N12-SX gives the tetragonal Ga$_2$Te$_5$(101) surface [I4/m, no. 87] (5.1 Å thick layer) (remark: doubtful: it includes the strain energy of another functional's geometry) a specific surface energy of 0.08 J m-2.